hexagonal Hf4AlAsN2 (#187) | MS-B86bl | N(E) within ~0.2 eV of EF: 0.318 states/eV per atom
tetragonal AuGeP2 (#122), cell parameters taken from CuGeP2 | r²SCAN+SOC | N(E) within ~0.2 eV of EF: 0.452 states/eV per atom
PbGe (Pmm2), on the lattice of SnGe | DFT-r2SCAN | N(E) within ~0.2 eV of EF: 0.167 states/eV per atom
NiAlGe (P4/nmm) | DFT-HSE06 | N(E) within ~0.2 eV of EF: 0.263 states/eV per atom
Hf2CuNi (Amm2) | DFT-HSE06 | N(E) within ~0.2 eV of EF: 0.655 states/eV per atom | average Fermi velocity: 2.807 10⁵ m/s
orthorhombic Ti2VSi2Ge (#65) | DFT-HSE06 | N(E) within ~0.2 eV of EF: 0.395 states/eV per atom
PdAgO2 (Pmmm) | BEEF-vdW | N(E) within ~0.2 eV of EF: 0.487 states/eV per atom | average Fermi velocity: 2.998 10⁵ m/s
MgScPt (Cmcm), -1.5% biaxial strain in the (001) plane | BEEF-vdW | N(E) within ~0.2 eV of EF: 0.672 states/eV per atom | total energy per atom referenced to zero strain: 4.525 meV/atom | mean in-plane stress (negative in compression): -2.498 GPa